First-principles data

We ran Stillinger-Weber (force field) on trigonal HgSeTe$_2$Zn$_2$ (P3m1, No. 156) (biaxial ε$_∥$ = +1.5%, (10$\bar{1}$0) plane) and found that its lowest zone-centre optic mode frequency (negative when imaginary) is 44.81 cm⁻¹.

When BN (P63/mmc) (-1% biaxial strain in the (0001) plane) is calculated with GFN1-xTB (tight binding), the lowest zone-centre optic mode frequency (negative when imaginary) is 16.62 cm⁻¹.